Calculated properties

Within r2SCAN+rVV10, CoGa2Se3 (P63/mmc) is found to have an energy of formation of -0.4 eV/atom. monoclinic Pa2Ni3O8 (C2/m, monoclinic) was studied in r2SCAN+U, where its energy of formation equals -2.6 eV/atom. FeMoO3 (P-31c) was studied in r2SCAN+U, where its energy of formation equals -1.7 eV/atom. orthorhombic NbSr (Cmcm, orthorhombic) was studied in DFT (r2SCAN), where its energy of formation equals 0.8 eV/atom. Within r2SCAN+rVV10, monoclinic VMg3N2Se2 (Pc, monoclinic) is found to have an energy of formation of -1.3 eV/atom. Experimentally, PbF2 (phase not stated) has a formation enthalpy of -159.5 kcal/mol, or -2.306 eV/atom (298 K). Within DFT (r2SCAN), tetragonal PbF2 (P42/mnm, tetragonal) is found to have an energy of formation of -2.5 eV/atom. Within r2SCAN+U, Ca3Fe2Si4O14 (C2/c) is found to have an energy of formation of -2.9 eV/atom. Within DFT (r2SCAN), tetragonal Pt9Si (P4/nmm, tetragonal) is found to have an energy of formation of -0.2 eV/atom.